Calculated properties

DD-PBE0 on HSE06 geometries predicts that the Pt<sub>C</sub> defect in carbon [Fd-3m] (charge -2, spin 1, about C3v symmetry, nucleus: C with 4 C at 1.54 to 1.57 Å, 2.91 Å from the atom with the most spin, mean of 6 alike) (remark: the ground state is unsure) has a ¹³C Fermi contact term a of 8.77 MHz, a dipolar ¹³C hyperfine coupling constant T (A∥ = a<sub>iso</sub> + 2T) of 0.57 MHz and a Voronoi spin population of the atom of 0.014 electrons.
DD-PBE0 on HSE06 geometries gives the Sc<sub>Si</sub>-O<sub>C</sub> complex in 4H-silicon carbide (4H polytype, charge 0, spin 1/2, on the hexagonal site of C and the quasi-cubic site of Si, about C1 symmetry, nucleus: C with 4 Si at 1.86 to 1.89 Å, 1.86 Å from the atom with the most spin, the higher in isotropic coupling's size of 2 such) a ¹³C Fermi contact term a of 21.4 MHz, a dipolar ¹³C hyperfine coupling constant T (A∥ = a<sub>iso</sub> + 2T) of 5.31 MHz and a Voronoi spin population of the atom of 0.057 electrons.